First-principles data

With r2SCAN, we obtain for ordered Pt2Ge0.5Si0.5 (P-6m2) a D(E) averaged from about 0.2 eV below to about 0.2 eV above EF of 0.425 states/eV per atom.
With HSE06@PBE, we obtain for Al2CdSe2Te2 (C2) a theoretical electronic band gap of 2.3 eV.